free-standing rock-salt (Fm-3m) MgO(100) slab with 7 cation layers, 3×3 cell with bare faces: 1 Sr substituted for Mg, 79 Å² cell, dopant layer = 2nd cation layer from the surface / r2SCAN+rVV10 (remark: not checked against measurements) / average change in bond vectors upon doping, cation layer 7 counted from the surface near the dopants: 0.00 angstrom